Calculated properties

At the HSE06 level, a Si vacancy with added 4 H near the interface of nitrided SiO2 on 4H-SiC(11-20) (2.2 Å into the 4H-SiC from interface 1) (remark: one site in one model; a nearby site is lower; a lower state of another sort isn't counted; not checked against measurements) shows a binding energy (positive if bound) relative to 4 free H atoms (Fermi level at the CBM of 4H-SiC) of 14.06 eV.